At the a mean-field microkinetic model on rev-vdW-DF2 (worse than guessing on published processes) level, the Ir(Me-amd)(CO)2/CH3CH(CH3)OH process for thermal Ir ALD on Ir(111) (doses: 10 Pa for 2 s then 100 Pa for 10 s, with 5 s purges, Me-amd: N,N'-dimethylacetamidinate) (remark: this model missed its lab check; the model has no sink for the precursor's carbon, so any that stays limits growth; no growth of Ir, with solid C favoured; that may be false, as this functional puts deposition too far uphill) shows a net areal density of Ir atoms added per cycle at 100 °C of 0.039 atoms/nm².